DFT results

Pt₄S₃Se₅, Bi substituting for Pt (site 4 of 4) in a sheet, dopant: Bi, 8.33% by HSE06 hybrid DFT (remark: doubtful) → ionization potential 5.5 eV
Pb₃Sn₂SeTe₄ (Imm2, orthorhombic), (100) facet, 4.5-Å-thick slab by r2SCAN+rVV10 → ionization potential 4.6 eV
Rb2UO4 (I4/mmm), (100) surface, 6.5 Å film by HSE06 hybrid DFT → ionization potential 3.8 eV
BeCu2Br4 (I-42m), (100) surface, 8.4 Å film by DFT (PBEsol) → ionization potential 5.7 eV
SrAg2SeTe (P3m1), (11-20) surface, 4.5 Å film by HSE06 hybrid DFT → ionization potential 5.1 eV
Na2CN2 (C2/m), (100) surface, 11.8 Å film by r2SCAN meta-GGA → ionization potential 4.2 eV
TiMoS₄ (Cm, monoclinic), 2D sheet, 2-layer by DFT-LDA → ionization potential 6.4 eV
ZnInPS (R3m, rhombohedral), (112̄0) facet, 16.0-Å-thick slab by r2SCAN meta-GGA → ionization potential 5.6 eV
CoTeI (C2/m), sheet, 1 layer by TM → ionization potential 5.0 eV
Tl₂PtCl₄Br₂ (I4/mmm, tetragonal), (101) facet, 5.7-Å-thick slab by HISS → ionization potential 7.8 eV
ZrTiSnS₆ (R3, rhombohedral), 2D sheet, number of layers: 1 by r2SCAN+D3(BJ) (remark: doubtful) → ionization potential 6.8 eV
Ca₄PBr₅ (C2/m, monoclinic), (010) facet, 4.2-Å-thick slab by DFT-LDA → ionization potential 5.0 eV
WTe₂ (tungsten(IV) telluride) (P6̄m2, hexagonal), 2D sheet, number of layers: 1 by HSE06 hybrid DFT → ionization potential 5.0 eV
CaSnO₃ (calcium metastannate), slab cut parallel to the (110) plane, approximately 12 Å thick, indexed in the ordered unit cell, with Ba on the outermost Ca sites by DFT (PBEsol) (remark: doubtful: the cells may differ in a second way, such as a distortion that only some of them made, so their differences needn't come from the stated change) → ionization potential 4.5 eV
ScCuSe₂ (P3m1, trigonal), (112̄0) facet, 7.8-Å-thick slab by DFT (PBEsol) → ionization potential 5.1 eV
SrCoTeO₅ (C2/c, monoclinic), (110) facet, 10.4-Å-thick slab by HSE06 hybrid DFT → ionization potential 6.0 eV